Formula	Symmetry	Theory	Remark	Mixing enthalpy with respect to P21/c HfZrO4 and P21/c TiZrO4 [meV atom⁻¹]
triclinic Zr2TiHfO8	#2	GGA-PBEsol	doubtful: the cell and its end members may not have kept one structure	8.172